[r²SCAN + Landauer transport] the Σ39 (752)[-111] symmetric tilt grain boundary in fcc Rh (remark: this method missed its lab check; may not be converged): specific resistance = 0.443 fΩ m², mean electron reflection probability = 50.6 %, Landauer conductance per area = 1.142 ×10¹⁵ S/m²
[r²SCAN + Landauer transport] the Σ3 (22-1)/(001)[1-10] asymmetric tilt grain boundary in fluorite NiSi2 (remark: this method missed its lab check on pure metals' clean boundaries; may not be converged): specific resistance = 3.07 fΩ m², mean electron reflection probability (incident from the (22-1) grain) = 64.1 %, mean electron reflection probability (incident from the (001) grain) = 60.2 %, Landauer conductance per area = 0.2024 ×10¹⁵ S/m²
[r²SCAN + Landauer transport] bcc Mo(001) / 4 atomic planes of rock-salt TiN(001) / bcc Mo(001) junction, stacking listed from the bottom, up to 2.6% strain, close-packed rows aligned (remark: this method missed its lab check on sharp joins of pure metals; an idealized interface; it has moments that may be an artifact): specific resistance = 5.95 fΩ m², mean electron reflection probability = 88.3 %, Landauer conductance per area = 0.1483 ×10¹⁵ S/m²
[PBEsol + Landauer transport] L1_2 Al3Sc(111)/F/L1_2 Al3Sc(111) junction with 11.5 F atoms/nm², from the lower lead upward, close-packed rows aligned, the leads mutually twinned (remark: the same calculation in r2SCAN missed its lab check on sharp joins of pure metals; an idealized interface; a lower structure may exist): specific resistance = 3.43 fΩ m², mean electron reflection probability = 65.0 %, Landauer conductance per area = 0.1896 ×10¹⁵ S/m²
[r²SCAN + Landauer transport] the (10-12) twin boundary in WC-type MoP (remark: this method missed its lab check on pure metals' clean boundaries): specific resistance = 1.11 fΩ m², mean electron reflection probability = 44.4 %, Landauer conductance per area = 0.4009 ×10¹⁵ S/m²
[r²SCAN + Landauer transport] asymmetric 78° (1 -3 -1)/(-4 2 -1) bicrystal boundary in RhSi (MnP prototype) (remark: this method missed its lab check on pure metals' clean boundaries; a lower structure may exist): specific resistance = 5.13 fΩ m², mean electron reflection probability (incident from the (1 -3 -1) grain) = 70.5 %, mean electron reflection probability (incident from the (-4 2 -1) grain) = 56.3 %, Landauer conductance per area = 0.1236 ×10¹⁵ S/m²
[PBEsol + Landauer transport] CsCl-type NiAl(110) / one sheet of graphene / CsCl-type NiAl(110) junction, listed from the bottom up, matched at 8:18:8 surface cells, strained by up to 1.4%, close-packed rows parallel, taking the sheet's zigzag rows (remark: the same calculation in r2SCAN missed its lab check on sharp joins of pure metals; an idealized interface; a lower structure may exist): specific resistance = 32.2 fΩ m², mean electron reflection probability = 97.1 %, Landauer conductance per area = 0.03012 ×10¹⁵ S/m²
[LAK + Landauer transport] MnP-type NiSi(010)–rock-salt TaN(111)–MnP-type NiSi(010) trilayer with 7 atomic planes of N-terminated TaN, stack listed bottom to top, 3:10:3 surface unit cells, maximum strain 2.3%, twist between close-packed rows of successive crystals 7° then 7° (remark: the same calculation in r2SCAN missed its lab check on sharp joins of pure metals; an idealized interface; a layer is distorted or partly rebuilt): specific resistance = 8.81 fΩ m², mean electron reflection probability = 82.8 %, Landauer conductance per area = 0.09396 ×10¹⁵ S/m²
[PBEsol + Landauer transport] Σ89 (850)[001] symmetric tilt grain boundary in fcc Cu (remark: the same calculation in r2SCAN missed its lab check): specific resistance = 0.126 fΩ m², mean electron reflection probability = 12.8 %, Landauer conductance per area = 1.016 ×10¹⁵ S/m²
[LAK + Landauer transport] CsCl-type NiAl(110)/6.9 S atoms per nm²/CsCl-type NiAl(110) junction, written bottom/top, parallel close-packed rows (remark: the same calculation in r2SCAN missed its lab check on sharp joins of pure metals; an idealized interface): specific resistance = 1.27 fΩ m², mean electron reflection probability = 56.6 %, Landauer conductance per area = 0.4445 ×10¹⁵ S/m²
[PBEsol + Landauer transport] body-centred cubic Mo(110) / C / body-centred cubic Mo(110) stack with C at 7.1 × 10¹⁴ cm⁻², written bottom/top, parallel close-packed rows (remark: the same calculation in r2SCAN missed its lab check on sharp joins of pure metals; an idealized interface): specific resistance = 0.774 fΩ m², mean electron reflection probability = 48.0 %, Landauer conductance per area = 0.6204 ×10¹⁵ S/m²
[r²SCAN + Landauer transport] the fcc Cu(111) / 6.8 F atoms per nm² / hcp Ru(0001) junction, listed from the bottom up, matched at 13:12 surface cells, strained by up to 1.4%, each crystal's close-packed rows turned from the last one's by 16° (remark: this method missed its lab check on sharp joins of pure metals; an idealized interface; a lower structure may exist): specific resistance = 1.71 fΩ m², mean electron reflection probability (incident from the lower Cu) = 63.3 %, mean electron reflection probability (incident from the upper Ru) = 76.4 %, Landauer conductance per area = 0.4076 ×10¹⁵ S/m²
[PBEsol + Landauer transport] Σ53 (6-41)[11-2] symmetric tilt grain boundary in CsCl-type RhAl (remark: the same calculation in r2SCAN missed its lab check on pure metals' clean boundaries): specific resistance = 3.35 fΩ m², mean electron reflection probability = 59.2 %, Landauer conductance per area = 0.1770 ×10¹⁵ S/m²
[PBEsol + Landauer transport] the Σ87 (11 -7 2)[11-2] symmetric tilt grain boundary in bcc W (remark: the same calculation in r2SCAN missed its lab check): specific resistance = 1.21 fΩ m², mean electron reflection probability = 52.5 %, Landauer conductance per area = 0.4347 ×10¹⁵ S/m²
[r²SCAN + Landauer transport] bcc-Mo(110)/B1-TaN(001)/bcc-Mo(110) trilayer with 4 atomic layers of TaN, stack listed bottom to top, 7:5:7 surface unit cells, maximum strain 0.9%, twist between close-packed rows of successive crystals 9° then 9° (remark: this method missed its lab check on sharp joins of pure metals; an idealized interface): specific resistance = 4.89 fΩ m², mean electron reflection probability = 85.1 %, Landauer conductance per area = 0.1739 ×10¹⁵ S/m²
[PBEsol + Landauer transport] Al replacing Ir at an asymmetric grain boundary of CsCl-type IrAl (Σ = 75, boundary planes (3 -4 0) and (2 -11 10), misorientation angle 52.2°), antisite coverage 5.95 atoms/nm², most stable arrangement identified (remark: the same calculation in r2SCAN missed its lab check on pure metals' clean boundaries; a lower structure may exist; may not be converged): specific resistance = 13.5 fΩ m², mean electron reflection probability = 81.5 %, Landauer conductance per area = 0.06024 ×10¹⁵ S/m²
[LAK + Landauer transport] Σ5 (310)[001] symmetric tilt grain boundary in fluorite CoSi2 (remark: the same calculation in r2SCAN missed its lab check on pure metals' clean boundaries; a lower structure may exist): specific resistance = 2.48 fΩ m², mean electron reflection probability = 66.1 %, Landauer conductance per area = 0.2665 ×10¹⁵ S/m²
[PBEsol + Landauer transport] (113) twin boundary of NiSi with the MnP structure (remark: the same calculation in r2SCAN missed its lab check on pure metals' clean boundaries): specific resistance = 2.08 fΩ m², mean electron reflection probability = 54.3 %, Landauer conductance per area = 0.2613 ×10¹⁵ S/m²
[PBEsol + Landauer transport] Al substituting for Cu at the asymmetric 37° grain boundary (-4 -3 5)/(-1 0 1) in θ-CuAl2, antisite coverage 3.47 atoms/nm², most stable arrangement identified (remark: the same calculation in r2SCAN missed its lab check on pure metals' clean boundaries): specific resistance = 0.534 fΩ m², mean electron reflection probability = 35.1 %, Landauer conductance per area = 0.6561 ×10¹⁵ S/m²
[LDA + Landauer transport] Σ5 (201) twin boundary in B20 CoSi (remark: the same calculation in r2SCAN missed its lab check on pure metals' clean boundaries; sensitive to the cell, as the crystal has few channels; its magnetic state is unsure): specific resistance = 35.0 fΩ m², mean electron reflection probability = 73.2 %, Landauer conductance per area = 0.02095 ×10¹⁵ S/m²
[LAK + Landauer transport] Si-terminated fluorite CoSi2(111) / Si-terminated fluorite NiSi2(111) junction, stacking listed from the bottom, up to 0.7% strain, close-packed rows aligned (remark: the same calculation in r2SCAN missed its lab check on sharp joins of pure metals; an idealized interface): specific resistance = 2.21 fΩ m², mean electron reflection probability (incident from the lower CoSi2) = 66.5 %, mean electron reflection probability (incident from the upper NiSi2) = 52.8 %, Landauer conductance per area = 0.2702 ×10¹⁵ S/m²
[LAK + Landauer transport] asymmetric 73° grain boundary (4 -1 -3)/(-2 1 15) in D023 Al3Zr (remark: the same calculation in r2SCAN missed its lab check on pure metals' clean boundaries): specific resistance = 2.89 fΩ m², mean electron reflection probability (incident from the (4 -1 -3) grain) = 57.8 %, mean electron reflection probability (incident from the (-2 1 15) grain) = 47.1 %, Landauer conductance per area = 0.1817 ×10¹⁵ S/m²
[PBEsol + Landauer transport] asymmetric 88° (-3 -4 1)/(1 2 -1) bicrystal boundary in TiSi (FeB prototype) (remark: the same calculation in r2SCAN missed its lab check on pure metals' clean boundaries; a form of nearly equal energy has another resistance; may not be converged): specific resistance = 5.77 fΩ m², mean electron reflection probability = 59.4 %, Landauer conductance per area = 0.1030 ×10¹⁵ S/m²
[PBEsol + Landauer transport] (10-15)[1-210] symmetric tilt grain boundary of hcp Re (remark: the same calculation in r2SCAN missed its lab check; may depend on the cell's size): specific resistance = 1.08 fΩ m², mean electron reflection probability = 61.4 %, Landauer conductance per area = 0.5677 ×10¹⁵ S/m²